DFT results

Calculations on I incorporated on the Te sublattice (next to 3 Mo) in hexagonal WMoTe4 (space group P-6m2) (1 in 16) with r2SCAN+rVV10 yield a ΔE_sub of 0.82 eV.